Simulation summary

r2SCAN+rVV10 gives tetragonal BrO6P2Pm in I4/mmm, #139 a D_calc of 2.75 g/cm3 and an energy relative to competing phases of 218 meV per atom. r2SCAN+DMFT at 600 K with a fixed double counting, paramagnetic gives trigonal C9Rb2S4Ti2 in P-3m1, #164 (double counting: fixed, bands: r2scan, kelvin: 600) a DMFT bandgap E_g in the PM phase of 0.0 eV, a largest screened local moment along one axis from paramagnetic DMFT of 0.47 μ_B and a largest DMFT instantaneous local moment m_inst along the spin quantisation axis of 1.50 μ_B. HSE06 hybrid DFT gives tetragonal GeO4Ti in I4_1/a, #88 a calculated lowest direct bandgap of 4.34 eV. r2SCANh gives orthorhombic O4PtTi in Cmmm, #65 a net magnetic moment μ of 0.0 μ_B/atom.